With LDA, we obtain for Sc₅SbSe₅ (space group C2/m, No. 12) a computed VBM–CBM gap of 0.00 eV.

Calculations on Ni₂CoSe₄ (space group C2/m, No. 12) with HSEsol yield a computed VBM–CBM gap of 0.00 eV.

With BEEF-vdW, we obtain for Rh3Ga (space group Pm-3m) a computed VBM–CBM gap of 0.00 eV.

Calculations on the (11-20) facet of ordered Cd₀.₂Hg₀.₄Zn₀.₄S (space group R3m, No. 160) (6.0 Å film) with HSE06 yield a computed VBM–CBM gap of 2.48 eV.

With HSE06, we obtain for the (101) facet of Bi₂CuTi₄ (space group I4/mcm, No. 140) (10.9 Å film) a computed VBM–CBM gap of 0.00 eV.

Calculations on tetragonal BaO2 (space group I4/mmm) with DD-r2SCANH yield a computed VBM–CBM gap of 5.18 eV.

With HSE06, we obtain for the (010) facet of WNb (space group Cmmm, No. 65) (11.3 Å film) a computed VBM–CBM gap of 0.00 eV.

Calculations on the (010) surface of MgTe (space group Pmmn) (14.0 Å film) with SCAN+rVV10 yield a computed VBM–CBM gap of 2.92 eV. In the lab, bulk MgTe (phase not stated) shows a band gap of 3.49 eV.

With HSE06, we obtain for the (11-20) facet of ZnNiPd₂Sc₄ (space group R-3m, No. 166) (6.9 Å film) a computed VBM–CBM gap of 0.00 eV.

Calculations on the (110) surface of Sr2MgSn (space group Fm-3m) (8.5 Å film) with rev-vdW-DF2 yield a computed VBM–CBM gap of 0.00 eV.

With HSE06, we obtain for the (10-10) surface of CaSn2Te3 (space group P-3m1) (15.4 Å film) a computed VBM–CBM gap of 1.14 eV.

Calculations on In₄ZnP₄S (space group R3m, No. 160) with HSE12s yield a computed VBM–CBM gap of 1.41 eV.

Calculations on the (11-20) surface of IrCo2 (space group P-6m2) (3.9 Å film) with PBEsol (remark: not the ground state) yield a computed VBM–CBM gap of 0.00 eV.

With r2SCAN, we obtain for the (001) facet of CuSc₃ (space group Pnma, No. 62) (9.0 Å film) a computed VBM–CBM gap of 0.00 eV.

With vdW-DF-cx, we obtain for the (100) facet of Ir₂Hf₂Ca (space group I4/mmm, No. 139) (4.4 Å film) a computed VBM–CBM gap of 0.00 eV.

Calculations on ordered Sc₀.₅Ga₀.₅N (space group Cm, No. 8) with HSE06 yield a computed VBM–CBM gap of 3.01 eV.

Calculations on the (100) facet of MgBa₂F₆ (space group I4/mmm, No. 139) (4.0 Å film) with optPBE-vdW yield a computed VBM–CBM gap of 6.08 eV.

With PBEsol, we obtain for the (110) surface of AgSbTe2 (space group Fd-3m) (12.0 Å film) a computed VBM–CBM gap of 0.00 eV. Experiment gives bulk AgSbTe2 (rocksalt, Fm-3m) a band gap of 0.01 eV.

With HISS, we obtain for a sheet of HfTiS4 (space group C2/m) (1 layer) a computed VBM–CBM gap of 1.64 eV.

Calculations on V₂S (space group P4/nmm, No. 129) with r2SCAN yield a computed VBM–CBM gap of 0.00 eV.

Calculations on the (110) surface of Hf3Pd5 (space group P4/mmm) (12.0 Å film) with HSE06 yield a computed VBM–CBM gap of 0.00 eV.

Calculations on ordered InSe₀.₅S₀.₅ (space group P1, No. 1) with r2SCAN+D3(BJ) yield a computed VBM–CBM gap of 1.50 eV.

Calculations on Ti₅O₂ (space group C2/c, No. 15) with LDA yield a computed VBM–CBM gap of 0.00 eV.

With r2SCAN+SOC, we obtain for Zr₃Se₂ (space group I4/mmm, No. 139) a computed VBM–CBM gap of 0.00 eV.

Calculations on Sc₆As₂S (space group C2/m, No. 12) with HSE06 yield a computed VBM–CBM gap of 0.00 eV.

With HSE06, we obtain for the (11-20) facet of ScY₃C₂Se₂ (space group P3m1, No. 156) (5.5 Å film) a computed VBM–CBM gap of 0.99 eV.

With r2SCAN, we obtain for GaCdAgSe₃ (space group Cc, No. 9) a computed VBM–CBM gap of 0.39 eV.

With HISS, we obtain for Al₂AuZr (space group Cmcm, No. 63) a computed VBM–CBM gap of 0.00 eV.

Calculations on the (010) surface of Sr2HfBiO6 (space group P21/c) (11.9 Å film) with HSE12+SOC yield a computed VBM–CBM gap of 2.89 eV.

Calculations on Sn₃Mn₂O₈ (space group C2/m, No. 12) with HSE06 yield a computed VBM–CBM gap of 2.04 eV.

With HSE06, we obtain for AgYS₂ (space group P2/m, No. 10) a computed VBM–CBM gap of 2.98 eV.

Calculations on MoTa₃N₄ (space group P2/m, No. 10) with PBEsol yield a computed VBM–CBM gap of 0.00 eV.